Calculated properties

tetragonal IrCuHgGa [No. 119] | PET-MAD-S 1.6 (machine-learned potential) (remark: doubtful: it relaxed to a cell whose proportions differ from the given one's by over 8%) | bulk elastic modulus: 157 GPa
cubic Nb$_{3}$W$_{5}$ [No. 229] | HSE06 hybrid DFT | bulk elastic modulus: 273 GPa
PtNiSi [P4/nmm] | PET-OMat-S (machine-learned potential) | bulk elastic modulus: 209 GPa
orthorhombic TiMo$_{6}$ [No. 69] | PET-OMAD-S (machine-learned potential) | bulk elastic modulus: 229 GPa